First-principles data

With r²SCAN+rVV10, we obtain for HfO₂:Cd (Pca2₁, 3.12% cation-site substitution, 1.56% of O sites vacant for charge balance) (stress-free, one quasi-random Hf31CdO63 cell, uniform polarization reversal with the polar and spacer layers swapping roles) (remark: another path to the same state is lower) a V/N_cation at the transition state of 35.38 Å^3 and a calculated electronic band gap (at the transition state) of 3.7 eV.

Calculations on ZrO₂ in the tetragonal P42/nmc structure with La replacing 6.25% of the cations, charge-balanced by vacancies on 1.56% of the O sites (clamped to the polar phase's (001) plane at -2% biaxial strain, in its own lowest orientation, one quasi-random Zr30La2O63 cell) with r²SCAN+rVV10 yield a volume per cation site of 34.01 Å^3 and an average biaxial film stress σf (compressive negative) of -3.5 GPa.

With r²SCAN+rVV10, we obtain for rock-salt Al₀.₇₅Sc₀.₂₅N doped with 16.7 at.% Gd (cation basis) (stress-free, one quasi-random Al28Sc12Gd8N48 cell) a volume per cation site of 20.89 Å^3.

With r²SCAN+rVV10, we obtain for layered hexagonal (held flat) Al0.75Sc0.25N with Ga on 16.7% of the cation sites (clamped to the wurtzite phase's (0001) plane at +3% biaxial strain, one quasi-random Al28Sc12Ga8N48 cell) a volume per cation site of 21.12 Å^3, a c-to-a ratio of 1.327 and an average biaxial film stress σf (compressive negative) of -9.8 GPa.

With r²SCAN+rVV10, we obtain for (Zn, V)-codoped w-AlN with Zn on 25% and V on 12.5% of cation sites (stress-free, one quasi-random Al30Zn12V6N48 cell) a volume per cation site of 21.66 Å^3, a c-to-a ratio of 1.603 and a u_avg (wurtzite internal parameter) of 0.3803.

Calculations on polar orthorhombic (Pca21) HfO2 with Zr on 25% of the cation sites, with the dopants filling adjacent cation planes in turn, normal to the polar phase's a axis (stress-free, Hf24Zr8O64 cell, uniform polarization reversal through the tetragonal structure) with r²SCAN+rVV10 yield a V/N_cation at the transition state of 33.34 Å^3 and a calculated electronic band gap (at the transition state) of 5.0 eV.

With r²SCAN+rVV10, we obtain for polar orthorhombic (space group No. 29) ZrO₂ co-substituted with Ga (3.12% of cation sites) and Sc (3.12% of cation sites) plus compensating O-site vacancies (1.56% of O sites) (stress-free, one quasi-random Zr30GaScO63 cell, uniform polarization reversal with oxygen crossing the cation planes, through Pbcm) a V/N_cation at the transition state of 32.97 Å^3 and a calculated electronic band gap (at the transition state) of 3.9 eV.

With r²SCAN+rVV10, we obtain for ZrO₂:Sr (Pca2₁, 3.12% cation-site substitution, 1.56% of O sites vacant for charge balance) ((001) film at 0% biaxial strain, one quasi-random Zr31SrO63 cell, uniform polarization reversal through the tetragonal structure) a V/N_cation at the transition state of 34.23 Å^3 and a calculated electronic band gap (at the transition state) of 4.2 eV.

Calculations on t-Hf₀.₅Zr₀.₅O₂ (space group P42/nmc) co-doped with 6.25% La and 3.12% Ce on cation sites plus 1.56% compensating V_O per O site (stress-free, one quasi-random Zr15Hf14La2CeO63 cell) with r²SCAN+rVV10 yield a volume per cation site of 34.08 Å^3.

Calculations on tetragonal (P42/nmc) ZrO₂:Ga,F with Ga at a cation-site fraction of 12.5% and F at an anion-site fraction of 6.25% (stress-free, one quasi-random Zr28Ga4O60F4 cell) with r²SCAN+rVV10 yield a volume per cation site of 33.63 Å^3.

Calculations on Hf₀.₅Zr₀.₅O₂:Sc (Pca2₁, 6.25% cation-site substitution, 1.56% of O sites vacant for charge balance) ((111) film at 0% biaxial strain, one quasi-random Hf15Zr15Sc2O63 cell, lowest unconstrained path found for polarization reversal in 32 formula units) with r²SCAN+rVV10 yield a V/N_cation at the transition state of 33.41 Å^3 and a calculated electronic band gap (at the transition state) of 4.3 eV.

With r²SCAN+rVV10, we obtain for wurtzite GaN with Er on 16.7% of the cation sites (stress-free, one quasi-random Ga40Er8N48 cell, uniform polarization reversal through the layered hexagonal structure) (remark: 4f levels left out) a V/N_cation at the transition state of 23.84 Å^3, an axial ratio c/a at the transition state of 1.384 and a calculated electronic band gap (at the transition state) of 1.6 eV.

Calculations on ZrO₂:Ca (Pca2₁, 3.12% cation-site substitution, 1.56% of O sites vacant for charge balance) ((111) film at 0% biaxial strain, one quasi-random Zr31CaO63 cell, uniform polarization reversal through the tetragonal structure) with r²SCAN+rVV10 yield a V/N_cation at the transition state of 34.01 Å^3 and a calculated electronic band gap (at the transition state) of 4.2 eV.

With r²SCAN+rVV10, we obtain for HfO₂:Mg (Pca2₁, 6.25% cation-site substitution, 3.12% of O sites vacant for charge balance) (stress-free, one quasi-random Hf30Mg2O62 cell, uniform polarization reversal with oxygen crossing the cation planes, through Pbcm) a V/N_cation at the transition state of 32.49 Å^3 and a calculated electronic band gap (at the transition state) of 4.0 eV.

Calculations on polar orthorhombic (Pca21) ZrO2 with Y on 6.25% of the cation sites and Ta on 6.25% of the cation sites ((001) film at 0% biaxial strain, one quasi-random Zr28Y2Ta2O64 cell, lowest unconstrained path found for polarization reversal in 32 formula units) with r²SCAN+rVV10 yield a V/N_cation at the transition state of 34.10 Å^3 and a calculated electronic band gap (at the transition state) of 4.4 eV.

With r²SCAN+rVV10, we obtain for ZrO₂ in the antipolar Pbca structure with a cation-site Si doping level of 6.25% (clamped to the polar phase's (001) plane at -1% biaxial strain, in its own lowest orientation, one quasi-random Zr30Si2O64 cell) a volume per cation site of 33.30 Å^3 and an average biaxial film stress σf (compressive negative) of 0.9 GPa.

With r²SCAN+rVV10, we obtain for polar orthorhombic (Pca21) ZrO2 with Ti on 6.25% of the cation sites (stress-free, one quasi-random Zr30Ti2O64 cell, uniform polarization reversal through the tetragonal structure) a V/N_cation at the transition state of 33.79 Å^3 and a calculated electronic band gap (at the transition state) of 3.6 eV.

Calculations on Ca:Hf₀.₅Zr₀.₅O₂ in the antipolar Pbca phase, 9.38 cation% Ca, with compensating V_O on 4.69% of O sites (stress-free, one quasi-random Zr15Hf14Ca3O61 cell) with r²SCAN+rVV10 yield a volume per cation site of 33.79 Å^3.

Calculations on polar orthorhombic (Pca21) HfO2 with Al on 3.12% of the cation sites and F on 1.56% of the anion sites (stress-free, one quasi-random Hf31AlO63F cell, uniform polarization reversal through the tetragonal structure) with r²SCAN+rVV10 (remark: the tetragonal structure is distorted) yield a V/N_cation at the transition state of 33.28 Å^3 and a calculated electronic band gap (at the transition state) of 5.1 eV.

Calculations on Pca2_1 HfO₂:W with 12.5% W and 6.25% charge-compensating vacancies, both on the cation sublattice (stress-free, one quasi-random Hf26W4O64 cell, uniform polarization reversal through the tetragonal structure) with r²SCAN+rVV10 (remark: the tetragonal structure is distorted) yield a V/N_cation at the transition state of 33.60 Å^3 and a calculated electronic band gap (at the transition state) of 1.8 eV.

Calculations on HfO₂:Yb (Pca2₁, 12.5% cation-site substitution, 3.12% of O sites vacant for charge balance) (stress-free, one quasi-random Hf28Yb4O62 cell, uniform polarization reversal with oxygen crossing the cation planes, through Pbcm) with r²SCAN+rVV10 (remark: 4f levels left out) yield a V/N_cation at the transition state of 33.19 Å^3 and a calculated electronic band gap (at the transition state) of 3.8 eV.

With r²SCAN+rVV10, we obtain for wurtzite-type GaN with neodymium substituted on 16.7% of the cation sites (stress-free, one quasi-random Ga40Nd8N48 cell, uniform polarization reversal through the layered hexagonal structure) (remark: 4f levels left out) a V/N_cation at the transition state of 25.09 Å^3, an axial ratio c/a at the transition state of 1.437 and a calculated electronic band gap (at the transition state) of 1.5 eV.

With r²SCAN+rVV10, we obtain for silicon-doped HfO₂ in the polar Pca2_1 phase, Si on 6.25% of cation sites ((001) film at -2% biaxial strain, one quasi-random Hf30Si2O64 cell, uniform polarization reversal with oxygen crossing the cation planes, through Pbcm) a V/N_cation at the transition state of 31.70 Å^3 and a calculated electronic band gap (at the transition state) of 4.6 eV.

Calculations on ZrO₂:Fe (Pca2₁, 6.25% cation-site substitution, 1.56% of O sites vacant for charge balance) (stress-free, one quasi-random Zr30Fe2O63 cell, uniform polarization reversal through the tetragonal structure) with r²SCAN+rVV10 yield a V/N_cation at the transition state of 33.86 Å^3 and a calculated electronic band gap (at the transition state) of 2.2 eV.